| crystal | case | functional | remark | log10 of the zero-point-corrected reverse rate per second (at 125 °C) | log10 of the zero-point-corrected reverse rate per second (at 400 °C) |
|---|---|---|---|---|---|
| near-interface V_O, monoclinic HfO2(001) on amorphous SiO2 | 0.5 Å into the monoclinic HfO2 from interface 2, total charge 0, reaction: the O vacancy + H2 → 2 H on its cations | r2SCAN + transition-state theory with a kT/h prefactor | one path at one site in one model; not checked against measurements | -19.8 | -6.2 |
| unsaturated bond on a C atom bonded to three Si atoms, close to the interface of SiO2 on the polar faces of 4H-SiC, model 2 | 0.8 Å into the 4H-SiC from interface 2, the C face, (000-1), of 4H-SiC against SiO2, total charge 0, reaction: C• + H2 → C-H + H | HISS + transition-state theory with a kT/h prefactor | one path at one site in one model; the same calculation in HSE06 missed its lab check | 10.7 | 11.8 |
| O vacancy near the interface of SiO2 on strain-relaxed Si0.25Ge0.75(001) | 1.4 Å into the amorphous SiO2 from interface 1, total charge 0, reaction: Si-Si + H2 → Si-H + H-Si | r2SCAN + transition-state theory with a kT/h prefactor | one path at one site in one model; the products have a lower arrangement; not checked against measurements | -8.6 | 0.4 |
| Si(001)/SiO2 system | Si dangling bond (backed by three Si, a centre of the Pb family) near the interface, 0.9 Å into the Si from interface 1, total charge 0, reaction: Si-H + H2O → Si-OH + H2 | HISS + transition-state theory with a kT/h prefactor | one path at one site in one model; not checked against measurements | -14.5 | -3.1 |
| SiO2 on Si0.75Ge0.25(110) strained to Si | Si dangling bond (backed by three Si, a centre of the Pb family) near the interface, 0.9 Å into the Si0.75Ge0.25 from interface 1, total charge 0, reaction: Si• + H2S → Si-SH + H | r2SCAN + transition-state theory with a kT/h prefactor | one path at one site in one model; the bonds that change differ from those named; the released atom ends up bonded, not free; the products have a lower arrangement; not checked against measurements | 7.7 | 10.1 |
| Ga DB (As_2O back-bonded) near Al2O3/GaAs(001) with Ga termination | 0.8 Å into the GaAs from interface 1, the upper cation-terminated (001) face of GaAs against Al2O3, total charge 0, reaction: among the atoms of Ga-H + HF, a step that breaks Ga-H, Al-O, Al-O, O-Al and F-H and forms Ga-O, O-Al, O-Al, Al-F, Al-F, Al-O, Al-O and H-H | r2SCAN+rVV10 + transition-state theory with a kT/h prefactor | one path at one site in one model; a more direct path may be much lower; the products have a lower arrangement; not checked against measurements | -5.6 | 2.2 |
| regular O atom near the interface of SiO2 on Si0.5Ge0.5(001) strained to Si | 0.5 Å into the amorphous SiO2 from interface 1, total charge +1, reaction: H in a bond of the channel → H on the interface's O | r2SCAN + transition-state theory with a kT/h prefactor | one path at one site in one model; not checked against measurements | -0.5 | 5.2 |
| V_O near the orthorhombic Hf0.5Zr0.5O2(100)/amorphous Al2O3 interface | 1.3 Å into the amorphous Al2O3 from interface 1, total charge 0, reaction: the O vacancy + H2 → 2 H on its cations | r2SCAN+rVV10 + transition-state theory with a kT/h prefactor | one path at one site in one model; the H2 is bound to the site; not checked against measurements | -14.3 | -3.0 |